First-principles data

Compound, Symmetry, System, Theory, E_strain [meV/atom], Uniaxial stress (tension positive) [GPa]
Te1 Zn1, "P6_422, #181", -0.8% axial strain in the [1-100] direction, PBEsol, 0.493, -0.549
Na4H2O2BrCl, Pm, -1% uniaxial strain along [010], PBEsol, 0.290, -0.590